PBEsol run on Ru₂SnY₃ (P4/mmm) (remark: without LO-TO splitting) finished: maximum zone-center phonon frequency (no LO-TO splitting) = 222 cm-1
PBEsol run on Ag₂Bi₂CuFr₃ (C2/m) (remark: without LO-TO splitting) finished: maximum zone-center phonon frequency (no LO-TO splitting) = 210 cm-1
MACE-MPA-0 (machine-learned potential) run on CuMg₅Ni₂O₈ (P4/mmm) (remark: without LO-TO splitting) finished: maximum zone-center phonon frequency (no LO-TO splitting) = 476 cm-1
r²SCAN run on Mg₅Na (P6/mmm) (remark: without LO-TO splitting) finished: maximum zone-center phonon frequency (no LO-TO splitting) = 312 cm-1
CHGNet 0.3.0 (machine-learned potential) run on Ba₃Ni₂O₁₂P₂Sr (P4̄m2) (remark: without LO-TO splitting) finished: maximum zone-center phonon frequency (no LO-TO splitting) = 695 cm-1
HSE06 run on PdRuSb (F4̄3m) (remark: without LO-TO splitting) finished: maximum zone-center phonon frequency (no LO-TO splitting) = 231 cm-1
PET-OMat-S (machine-learned potential) run on Hg₂Se₃Sn₂Te (R3m) (remark: without LO-TO splitting) finished: maximum zone-center phonon frequency (no LO-TO splitting) = 163 cm-1
HSE06 run on CaPt6B2 (P6/mmm) (remark: without LO-TO splitting) finished: maximum zone-center phonon frequency (no LO-TO splitting) = 648 cm-1
MACE-MPA-0 (machine-learned potential) run on IrMnZn₄ (Immm) (remark: not the ground state; without LO-TO splitting) finished: maximum zone-center phonon frequency (no LO-TO splitting) = 239 cm-1
PBEsol run on Fe₃GeMn₂ (P6₃/mmc) (remark: without LO-TO splitting) finished: maximum zone-center phonon frequency (no LO-TO splitting) = 441 cm-1
PBEsol run on Co₂InNi (P4/mmm) (remark: without LO-TO splitting) finished: maximum zone-center phonon frequency (no LO-TO splitting) = 261 cm-1
SevenNet-l3i5 (machine-learned potential) run on Co₃Nb₂Ti₄ (P3̄m1) (remark: without LO-TO splitting) finished: maximum zone-center phonon frequency (no LO-TO splitting) = 250 cm-1
PET-OMat-S (machine-learned potential) run on Co₃SiZn₂ (P3̄m1) (remark: without LO-TO splitting) finished: maximum zone-center phonon frequency (no LO-TO splitting) = 299 cm-1
PET-OMat-S (machine-learned potential) run on Cu₂Ta (Cmcm) (remark: without LO-TO splitting) finished: maximum zone-center phonon frequency (no LO-TO splitting) = 205 cm-1
PBEsol run on Al₄GaN₅ (I4̄) (remark: without LO-TO splitting) finished: maximum zone-center phonon frequency (no LO-TO splitting) = 721 cm-1
LDA run on Ba₂PdTe (R3̄m) (remark: without LO-TO splitting) finished: maximum zone-center phonon frequency (no LO-TO splitting) = 121 cm-1
PET-OMat-S (machine-learned potential) run on Hg₄SSe₂Te (I4̄2m) (remark: without LO-TO splitting) finished: maximum zone-center phonon frequency (no LO-TO splitting) = 213 cm-1
SevenNet-0 (machine-learned potential) run on Cu6Si2O7 (P2/c) (remark: without LO-TO splitting) finished: maximum zone-center phonon frequency (no LO-TO splitting) = 1046 cm-1
SevenNet-0 (machine-learned potential) run on Co₆IrMo (P4/mmm) (remark: without LO-TO splitting) finished: maximum zone-center phonon frequency (no LO-TO splitting) = 269 cm-1
GAM run on CdMg₃PbSeTe₄ (Cm) (remark: without LO-TO splitting) finished: maximum zone-center phonon frequency (no LO-TO splitting) = 241 cm-1
HSE06 run on N₂PbSiTi₄ (P2/m) (remark: without LO-TO splitting) finished: maximum zone-center phonon frequency (no LO-TO splitting) = 642 cm-1
SOGGA run on Ta2Pt (I4/mcm) (remark: without LO-TO splitting) finished: maximum zone-center phonon frequency (no LO-TO splitting) = 285 cm-1
PBEsol run on BiCaCu (P4/nmm) (remark: without LO-TO splitting) finished: maximum zone-center phonon frequency (no LO-TO splitting) = 179 cm-1
SevenNet-l3i5 (machine-learned potential) run on IrNi₃Y₄ (I4/mmm) (remark: without LO-TO splitting) finished: maximum zone-center phonon frequency (no LO-TO splitting) = 205 cm-1
PBEsol run on CrIn₂O₆ (I4̄2m) (remark: without LO-TO splitting) finished: maximum zone-center phonon frequency (no LO-TO splitting) = 974 cm-1
HSE06+D3(BJ) run on C₁₂H₃₂N₂S₉ (C2) (remark: without LO-TO splitting) finished: maximum zone-center phonon frequency (no LO-TO splitting) = 3443 cm-1
EAM (force field) run on Fe₃Pd₃Pt₂ (P4̄m2) (remark: without LO-TO splitting) finished: maximum zone-center phonon frequency (no LO-TO splitting) = 234 cm-1
EAM (force field) run on Co₂Cu₁₃ (C2/m) (remark: without LO-TO splitting) finished: maximum zone-center phonon frequency (no LO-TO splitting) = 268 cm-1
PET-OMat-S (machine-learned potential) run on AgAl₄CuNiPt (Pmmm) (remark: without LO-TO splitting) finished: maximum zone-center phonon frequency (no LO-TO splitting) = 334 cm-1
SevenNet-l3i5 (machine-learned potential) run on C₄MoV₅ (P4/m) (remark: without LO-TO splitting) finished: maximum zone-center phonon frequency (no LO-TO splitting) = 647 cm-1
r²SCAN run on CoPt₃ (Cmmm) (remark: without LO-TO splitting) finished: maximum zone-center phonon frequency (no LO-TO splitting) = 213 cm-1
r2SCAN+D3(BJ) run on C₇H₇ClO₄ (P1̄), at a pressure of 2 GPa (remark: without LO-TO splitting) finished: maximum zone-center phonon frequency (no LO-TO splitting) = 3581 cm-1